DFT results

Task: estimate the r²SCAN+U result for Zn3Fe2(SeO3)6 [P21/c].
Answer: mean spins with what they induce (Fe) 5 μB

Q: What does r²SCAN give for BaLaMgNbO6 [F-43m]?
A: The mean Bader charge (Ba) is 1.57 e, the mean Bader charge (La) is 2.19 e, the mean Bader charge (Mg) is 1.76 e, the mean Bader charge (Nb) is 2.83 e and the mean Bader charge (O) is -1.39 e.

Task: estimate the r²SCAN result for Fe2Ni8Al [C2/m].
Answer: shear modulus 88.4 GPa, Young's modulus 231 GPa, Poisson ratio 0.31, density 8.38 g/cm³, hydrostatic bulk modulus 199 GPa and universal anisotropy index 1.3

Q: What does r²SCAN give for Hf2Pd2Ag2InAl [P-4m2]?
A: The permittivity at 633 nm (ε1) is -2.6 and the permittivity at 633 nm (ε2) is 14.